DFT results

ScTaO₄ (scandium orthotantalate) (I4̄m2) ([001] axis strained uniaxially by -0.75%) was studied in DD-RSH-CAM, where its computed energy band gap equals 5.13 eV.
RhTa₂ (I4/mcm) (in the Ta₂Co lattice) was studied in PBEsol, where its basal-plane resistivity due to electron-phonon scattering at 300 K equals 36.54 micro-ohm cm, its phonon-limited resistivity along the c axis at 300 K equals 34.06 micro-ohm cm, its electron-phonon mass enhancement parameter λ equals 0.432 and its electron mean free path λ (300 K) equals 4.662 nm.
MgRbAs (P4/nmm) was studied in PBEsol (remark: doubtful), where its static dielectric constant equals 11.9.
Within PET-MAD-S 1.6 (machine-learned potential), Al₂Ga₃In₂P₇ (R3m) is found to have a G_VRH of 41.68 GPa, an aggregate Young's modulus Y (VRH) of 105.3 GPa, an elastic stiffness coefficient c11 of 136.9 GPa, an elastic stiffness coefficient c12 of 46.42 GPa, an elastic stiffness coefficient c13 of 36.93 GPa and an elastic stiffness coefficient c33 of 154.6 GPa.
Ga₂In₂Zn₄SrBa (Amm2) (in the BaSrMg₄In₂Ga₂ lattice) was studied in PBEsol, where its mean density of states in a window of roughly ±0.2 eV centred on EF equals 0.381 states/eV per atom.
NiSrF₆ (R3̄m) (at p = 16 GPa) was studied in PBEsol (remark: without LO-TO splitting), where its top zone-centre optical mode equals 690 1/cm.
Within HSE06, CuPt₄ (I4/mmm) is found to have a heat of formation of -0.07 eV atom⁻¹.
InAu₂Ag (P4/mmm) was studied in r2SCAN-L, where its volume per atom equals 19.0 Å³/atom.
Cl (Cmce) (at 8 GPa) was studied in r2SCAN, where its computed energy band gap equals 2.74 eV.
Within PBEsol, Ag3TeO4F (P-43m) is found to have a computed energy band gap of 0.00 eV.
Within r2SCAN, CdSnO₃ (cadmium metastannate) (P2₁/m) is found to have a static dielectric constant of 9.4.
L12 Pd₃Ti (Pm3̄m) (biaxial ε∥ = -1%, (001) plane) was studied in r2SCAN (remark: without LO-TO splitting), where its top zone-centre optical mode equals 221 1/cm.
Within HSE06, InSn₃O (Pm3̄m) (biaxial ε∥ = -1%, (001) plane) is found to have a volume per atom of 22.7 Å³/atom.
Within r2SCAN+SOC, Au₃Mg₂Sb (P3̄m1) (in the Mg₂Ir₃Sb lattice) is found to have a mean density of states in a window of roughly ±0.2 eV centred on EF of 0.259 states/eV per atom.
Experimentally, ZnS (sphalerite, F-43m) has a band gap of 3.7 eV (0 K). Within r2SCAN, ZnS (zinc monosulfide) (I4/m) is found to have a computed minimum direct energy gap of 2.684 eV.
In₃MgBa (I4̄m2) (biaxial ε∥ = -0.5%, (001) plane) was studied in r2SCAN, where its strain along the (001) plane normal equals 0.296 %.